Co5Ni2 [C2/m] / PBEsol / net magnetic moment μ 1.35 μB/atom
ScMnPt2 (100) [I4/mmm, No. 139], 8.2 Å thick / vdW-DF / net magnetic moment μ 1.08 μB/atom